Calculated properties

| Compound | Case | Functional | Remark | Bader charge of Mo (ground state) [e] | Bader charge of Mo (with the core hole, counting its charge) [e] |
|---|---|---|---|---|---|
| bare Mo(110) | surface Mo atom (bonded to H and 10 Mo, and to Si of the adsorbate; 0.1 Å above the adsorbate-free surface's top heavy atom; one of 2 alike) beside reacted SiH2I2 (split into Si (on Mo), 2 × H (on Mo) and 2 × I (on Mo)), coverage 0.89 per nm² | r²SCAN on r²SCAN+rVV10 geometries | other products may be lower | 0.11 | -0.37 |